Computed values

Q: What does r2SCAN give for the (100) face of Al₃PdCe [I4mm] (d_slab = 6.4 Å)?
A: The work function φ is 3.99 eV.

Task: estimate the LDA result for Mg substituting for In (next to 2 P and 2 Sb) in In2Ga3P2Sb3 [Cm] (1 in 6) (remark: doubtful: it includes the strain energy of another functional's geometry).
Answer: substitution energy E_sub -0.27 eV

Q: What does PBEsol+DMFT give for a substitutional vanadium impurity at the Mn site in Mn₂YO₆ [P3̄1m] (1 of 6 replaced)?
A: The largest screened d-shell local moment in the paramagnetic phase is 2.693 μB and the largest instantaneous d-shell magnetic moment is 2.973 μB.

Task: estimate the PBEsol+DMFT result for A-site-ordered perovskite Mn₄Cu₃CaO₁₂.
Answer: largest screened d-shell local moment in the paramagnetic phase 2.938 μB and largest instantaneous d-shell magnetic moment 3.132 μB

Task: estimate the PBEsol result for Cᵢ⁰ in Pt₉MnZr₂ [P4/mmm] (24-atom cell, μi = μi(pure element)).
Answer: defect formation enthalpy ΔHf 2.85 eV

Task: estimate the BLYP result for La(Zr)⁰ (site 2 of 2) in Zr₃La₄O₁₂ [R3̄] (cell size N_atoms = 38).
Answer: total spin moment per cell 1 μB and largest atomic spin magnetic moment 0.251 μB

Q: What does r2SCAN give for the (112̄0) face of NiPtFe₂ [R3̄m] (d_slab = 5.2 Å)?
A: The surface energy is 2.02 J/m^2.

Task: estimate the MACE-MPA-0+D3(BJ) (machine-learned potential) result for Na3Sr3AsPSb [P-6].
Answer: enthalpy of formation -0.87 eV atom⁻¹